Calculated properties

Within r2SCAN, KNaTeF6 (space group P312) is found to have an average Bader charge of K of 0.92 e, an average Bader charge of Na of 0.91 e, an average Bader charge of Te of 2.74 e and an average Bader charge of F of -0.76 e.

Within r2SCAN, Ag6Zr2Sc (space group R-3m) is found to have an average Bader charge of Sc of 1.46 e, an average Bader charge of Zr of 1.20 e and an average Bader charge of Ag of -0.64 e.